* non-crystalline In–Ga–Zn oxide with [In]:[Ga]:[Zn] = 5:1:6, interstitial H (charge 0; as H on metal; nearest metals Zn at 1.8 Å, Zn at 1.9 Å, In at 2.1 Å, Zn at 2.1 Å and In at 3.2 Å): r2SCAN (remark: not checked against measurements; a learned potential made the glass; the structure isn't a minimum in HSE06; this form is never the stable one in HSE06) standard deviation of the whole ESR pattern from In, Ga and H hyperfine splittings 17.2 mT, standard deviation of the whole ESR pattern from In, Ga and H hyperfine splittings (without the nucleus that adds most) 12.2 mT, participation ratio of the spin (as a share of a cell of about 160 atoms) 0.052
* freestanding anatase (I41/amd) TiO2 (112) slab with 6 cation layers, -2% equibiaxial strain, adsorbate-free: one-shot HSE06 on r2SCAN+rVV10 orbitals and geometries (remark: this method missed its lab check; the k-mesh can miss a band edge) ionisation energy (from the bulk band edge, mean of both faces) 8.84 eV
* N_O in amorphous In-Ga-Zn-O (In:Ga:Zn = 3:1:2), O site with Ga–O = 1.95 Å and In–O = 2.08, 2.19, 2.27 Å before defect formation: r2SCAN (remark: a learned potential made the glass; not checked against measurements, and a related check on crystals missed; a single hole may be bound too weakly; one site in one model) effective correlation energy U -0.61 eV
* CoH(PF3)2(ads) → CoH(PF3)(ads) + PF3(ads) on mixed-terminated (Al/Co) CoAl(110): optB88-vdW//rev-vdW-DF2 (remark: this method puts whole depositions too far uphill; a ligand is bound by another atom than usual; the program warned about an electronic state) reaction energy (each species adsorbed separately) -0.48 eV
* the gas-phase reaction SiH3(StBu) → SiH3(SH) + Me2C=CH2: PBE0-D3(BJ) (remark: not checked against measurements) reaction enthalpy at 298 K 82.2 kJ/mol, reaction entropy at 298 K and 1 bar 174 J/(mol K)
* OH-terminated amorphous HfO2 (6.7 OH nm⁻²), inhibitor layer of (tert-butyl)(dimethylamino)dimethylsilane (bound by SiMe2(tBu)(NMe2) + H* → SiC6H15* + C2H7N), 1.19 nm² periodic slab model: rev-vdW-DF2//r2SCAN+rVV10 (remark: r2SCAN+rVV10 missed its lab check on layers' densities and losses; one patch of a glass that a learned potential made; this layer may not form) saturation coverage (until sites run out or further molecules gain over 0.5 eV less than the first) 1.7 molecules per nm²
* Sb substitution for Si at the (110) TB in MnP-type NiSi, energetically preferred site, 0.68 nm² of boundary area per solute atom: r2SCAN shortest Sb-Ni distance from the solute 2.42 Å, shortest Sb-Si distance from the solute 2.76 Å, Bader charge of the Sb solute 0.31 e, Voronoi volume of the Sb solute 14.2 Å³
* H-free a-SiO_xC_y with 9 at.% C (cell composition Si42C10O64), reaction Si-C + H2 → Si-H + H-C of one molecule with one Si-C bond, at one 1.98 Å bond picked for a low transition state and for a low product, with the attacked Si bonded to 3 O and 1 C, and the leaving C to 4 Si at angles of 108°, 108° and 120° to the bond: r2SCAN on r2SCAN+rVV10 geometries (remark: the same calculation in r2SCAN+rVV10 missed its lab check on reaction energies; the glass is a bond-switching model) reaction energy (from the free gas and the empty glass, negative if favourable) -1.23 eV
* amorphous InGaZnO4 with a low mass density of 5.53 g cm⁻³, O atom (neighbours Ga at 1.91 Å (which has 5 O), Zn at 2.01 Å (4 O), Zn at 2.03 Å (4 O), Zn at 2.19 Å (5 O)), defect-free quenched configuration #5: LAK ΔSCF on r2SCAN geometries (remark: not checked against measurements; a learned potential made the glass) core-level O 1s binding-energy shift (relative to its element's mean in the defect-free film) 0.09 eV
* contact between (111)-oriented fcc Cu and (0001)-oriented hcp Ru, intermixed interface with ~50% of atoms randomly swapped between its two planes, lowest-energy of 3 small models, bottom crystal first, 13:12 matched surface cells, up to 1.4% strain, close-packed rows mutually rotated by 16°: r2SCAN (remark: the mixing is imposed, and needn't be stable) shortest Cu-Ru distance (between the lower Cu and the upper Ru) 2.47 Å
* free-standing (11-20) film of 8 cation layers cut from hexagonal (P-3m1) La2O3, Miller indices referred to a 3.9 × 3.9 × 6.1 Å cell, clean surface: r2SCAN+rVV10 (remark: not checked against measurements) spacing between cation layers 1 and 2 (counted from the surface, mean of both faces) 1.859 Å, spacing between cation layers 2 and 3 (counted from the surface, mean of both faces) 2.016 Å, spacing between cation layers 3 and 4 (counted from the surface, mean of both faces) 1.952 Å, spacing between cation layers 4 and 5 (counted from the surface, mean of both faces) 1.975 Å
* the reaction Ta((CH3)3CNH)(NH3)* → Ta((CH3)3CN)(NH3)* + H* on N-terminated ε-TaN(10-11): harmonic transition-state theory on rev-vdW-DF2 (remark: this method missed its lab check on barriers; the barrier may be too low, as DFT didn't follow the whole path) log10 of the forward rate constant in s⁻¹ (200 °C) 6.5, log10 of the forward rate constant in s⁻¹ (300 °C) 7.7, log10 of the forward rate constant in s⁻¹ (400 °C) 8.6, log10 of the backward rate constant in s⁻¹ (300 °C, per site at unit coverages) -1.0
* 4H-SiC (space group P63mc), interstitial H, net spin 1 μB at charge 0 and 0 μB at charge -1, in a metastable form at charge -1: DD-r2SCAN (remark: one charge is never the lowest (negative U); from an extrapolated curve; such barriers missed their lab check, and real ones can be far lower) classical capture barrier from the configuration-coordinate curves (hole capture at charge -1) 0.29 eV
* Si3N4/GaN(1-100) interface, mean line of the regular N atoms inside the amorphous Si3N4 in a stack: r2SCAN ΔSCF on HSE06 geometries (remark: one small model of the interface; includes this model's interface dipole) core-level N 1s binding energy (from the valence band maximum of GaN, calibrated to one measured line) 395.44 eV
* gaseous BiEt2: PBE0-D3(BJ) dipole moment 0.40 D, HOMO energy -5.33 eV, theoretical HOMO-LUMO gap 3.00 eV, zero-point energy 339.1 kJ/mol, standard entropy at 298 K 388 J/(mol K), harmonic wavenumber of the strongest infrared band 3028 cm-1
* fully passivated Si(100)-2×1 with one NH2 on each dimer atom along one side of the row and one H on each along the other, band of the Mo-Cl stretch of Cl bonded to Mo (mixed with the wag of NH2 bonded to Si; 2 modes per cell) at the reacting site after the step N-H* + MoO2Cl2 → N-MoO2Cl* + HCl, slab model with a cell area of 1.2 nm²: r2SCAN+rVV10 (remark: not checked against measurements; this method's intensities are noisy on Si and Ge, and weak ones by twofold or more; the product may have lower forms) infrared intensity (per cell, field normal to the surface) 22 km/mol